Computed values

| Compound | System | Theory | Result |
|---|---|---|---|
| TaWS4 | sheet | r²SCAN | length of lattice vector a 3.268 angstrom; b 5.679 angstrom; mean distance to the closest neighbouring atom 2.426 angstrom; thickness between the outermost atoms 3.115 angstrom; average nearest-neighbor distance around S (CN = 3) 2.439 angstrom |
| CuAu-I-type GaAs0.5Sb0.5 | Sb-site Sn (Sn(Sb)), dopant: Sn, 12.5% | PBEsol | length of lattice vector a 4.162 angstrom; c lattice constant 5.901 angstrom; ⟨d⟩ from the doped site to its 4 NNs 2.577 angstrom; relative change in mean atomic volume -0.075 % |